Simulation summary

Formula & Space group & Case & Method & Remark & Result \\
\hline
InB$_{2}$N$_{3}$ & P6$_{3}$/m & under 2 GPa pressure & vdW-DF2 & - & hole effective mass (harmonic mean over directions) 1.972 m_0 \\
C$_{17}$H$_{22}$O$_{5}$S & P1 & - & rVV10 & doubtful & hole effective mass (harmonic mean over directions) 6.874 m_0 \\
Sc2YAlN4 & Cm & - & PBEsol & doubtful: it relaxed to a cell whose proportions differ from the given one's by over 8% & hole effective mass (harmonic mean over directions) 0.656 m_0; total energy with respect to the P4mm-ordered phase -34.58 meV/atom \\
NiSr$_{3}$N$_{2}$O & P4/mmm & (001) biaxial strain, ε = -0.75% & r²SCAN & - & hole effective mass (harmonic mean over directions) 0.963 m_0; largest atomic spin magnetic moment 1.061 Bohr magnetons; strain-induced change in total energy 1.247 meV/atom; direction-averaged in-plane stress σ$_{ip}$ (positive for tension) -1.333 GPa \\